Ni_3 cluster on the clean RuO2(110) surface, no reaction with the surface by RPBE (remark: the same calculation in r2SCAN+rVV10 missed its lab check; rests on an intact structure that is metastable against reacting with the surface; the slab's magnetism may be an artefact) -> energy of the heaped or upright form relative to the flat-lying form 0.33 eV
a 4-atom Zn cluster on monolayer 1T-PtSe2, unreacted with the surface by DFT (PBEsol) (remark: the same calculation in r2SCAN+rVV10 missed its lab check; the flat form isn't level) -> energy of the heaped or upright form relative to the flat-lying form 0.20 eV